The reaction Si-H* + BuSH → Si-SBu* + H2 (BuSH = butanethiol) on β-Si3N4(0001) with 6.0 Si-H and 6.0 NH per nm² (1.50 nm² cell) was studied in rev-vdW-DF2//r²SCAN+rVV10 (remark: not checked against measurements), where its ΔE, separated reactants → adsorbed products equals -0.74 eV, its ΔE, separated reactants → separated products equals -0.67 eV and its ΔE$_{des}$ (gaseous product) equals 0.07 eV. The reaction MoCl5 → MoCl4* + Cl* at a full inhibitor layer of acetylacetone (enol) (bound by Hacac → C5H7O2* + ½ H2; 2.7 per nm²) on clean W(110) (surface cell area 1.48 nm²) was studied in rev-vdW-DF2//r²SCAN+rVV10 (remark: not checked against measurements; other bonds change too; the inhibitors move aside, over an unknown barrier), where its ΔE, separated reactants → adsorbed products equals -1.28 eV.